Computed values

compound  space group  case  theory  remark  quadrupole coupling constant CQ(²⁷Al) [MHz]  Voronoi atomic spin population ρ [electrons]
aluminum nitride  -  Zr_Al-Ca_Al pair, charge +1, spin 1/2, about C1 symmetry, nucleus: Al with 4 N at 1.86 to 1.94 Å, 1.94 Å from the atom with the most spin  DD-PBE0 on HSE06 geometries  -  9.64  -0.001
alpha-alumina  R-3c, rhombohedral  Na_Al center, charge +1, spin 3/2, about C3 symmetry, nucleus: Al with 6 O at 1.81 to 2.03 Å, 1.88 Å from the atom with the most spin, mean of 3 alike  DD-PBE0 on HSE06 geometries  the ground state is unsure  -4.97  -0.009